formula  symmetry  theory  result
triclinic Bi$_{4}$CoFe$_{3}$O$_{12}$  P1, no. 1  r2SCAN+U  3d orbital population per Fe atom (occupied states) 5.7; Fe 3d-band center vs. VBM (occupied states) -5.57 eV; 2p orbital population per O atom (occupied states) 5.1; O 2p-band center vs. VBM (occupied states) -2.73 eV
PtBe  Pm-3m  r2SCAN meta-GGA  interband contribution to ε$_{2}$ at 3 eV 11; interband contribution to ε$_{2}$ at 5 eV 8.2